CdMnSi in P4/nmm, tetragonal by HSE06 (remark: not the ground state) -> net magnetic moment 1.3 μB/atom
In₂Zn₅ in R3̄m, rhombohedral by PBEsol -> calculated band gap 0.0 eV
SnZn₄Se₅ in I4̄m2, tetragonal by TASK -> mean electron effective mass 0.66 m_e
Zr2Ni2Cu in C2/c by EAM (force field) -> shear modulus (Hill average) 44.86 GPa, Young's modulus (Hill average) 120.9 GPa, Poisson's ratio (Hill average) 0.348, longitudinal speed of sound in a polycrystal 4.845 km/s, transverse speed of sound in a polycrystal 2.340 km/s, elastic Debye temperature 319.4 K
Ru₃Ni₃GeSi₅ in P4mm, tetragonal by PET-OMat-S (machine-learned potential) -> elastic constant C44 87.49 GPa, Poisson's ratio (Hill average) 0.348
Pb₃Hg₃S₄Te₂ in P3m1, trigonal by B3PW91 -> calculated smallest direct gap 0.561 eV
ordered PbSe₀.₅Te₀.₅ in Cm, monoclinic by r2SCAN-L (remark: doubtful: it includes the strain energy of another functional's geometry) -> formation energy -0.5 eV/atom
lead bromochloride in Cmmm, orthorhombic by GW (G₀W₀@PBE) -> calculated band gap 3.9 eV
YAl₅As₅Se in P1, triclinic by r2SCAN -> volume 20 Å³/atom
MnCo₃ in P4/mmm, tetragonal by LDA (remark: doubtful: it includes the strain energy of another functional's geometry) -> formation energy 0.2 eV/atom
V₁₁Cr in Cmmm, orthorhombic by PET-OMat-S (machine-learned potential) -> formation energy 0.0 eV/atom
CaY3Al8 in R3m, -2% biaxial strain in the (0001) plane by PBEsol -> volume 19 Å³/atom
Ti4V2Ge5 in Ibam by HSE06 -> formation energy -0.7 eV/atom
Ir₈Pt in I4/mmm, tetragonal by PBEsol -> volume 14 Å³/atom
PtAg₆ in I4/mmm, tetragonal by HISS -> calculated band gap 0.0 eV
VMnFeGa in F4̄3m, cubic by PET-OMat-S (machine-learned potential) -> volume 12 Å³/atom
monoclinic CaGe₂O₅, shear strain of +3.6% between the [100] and [010] directions by PBEsol -> mean electron effective mass 0.34 m_e
Ti3Pd2PtIn3 in P-62m by PBEsol+DMFT -> calculated band gap 0.0 eV
Pd₃Ni₅ in P4/mmm, tetragonal by LDA -> density of states within about 0.2 eV of the Fermi level 1.696 states/eV per atom, spin polarisation near the Fermi level -72.06 %, largest spin moment on one atom 0.728 μB
Pb3Si13 in R3m, -1.5% uniaxial strain along [0001] by r2SCAN -> volume 23 Å³/atom
CoAl4Cu3 in P3m1 by PBEsol -> net magnetic moment 0.1 μB/atom
PbHgS₂ in P3m1, trigonal by WC -> shear modulus (Hill average) 13.37 GPa, Young's modulus (Hill average) 37.09 GPa, elastic constant C11 77.93 GPa, elastic constant C12 38.14 GPa, elastic constant C13 42.59 GPa
CoRu₂PdGe₄ in Pm, monoclinic by PBEsol -> mean distance from the Ru site to its 10 nearest neighbours 2.683 Å
SnGeSi4 in P-3m1 by HSE06 (remark: doubtful) -> calculated band gap 0.3 eV